DFT (r2SCAN) gives an O atom (bonded to 2 In and 1 Zn; 3.23 Å from the defect) at an O vacancy (charge +2; the missing O was bonded to 3 In; nearest metals In at 2.3 Å, In at 2.5 Å, In at 2.7 Å, Ga at 3.2 Å and Ga at 3.6 Å) in low-density amorphous InGaZnO4 (4.75 g/cm³) (remark: not checked against measurements; a learned potential made the glass; without the cell's charged background, about 0.2 eV higher per unit of positive charge; with the core hole its sign may differ) an O 1s binding energy shift in the initial-state approximation, relative to the O mean in the pristine film of 0.33 eV and an initial-state contribution to the O 1s binding energy shift, referenced to the same atom with no defect present of 0.51 eV.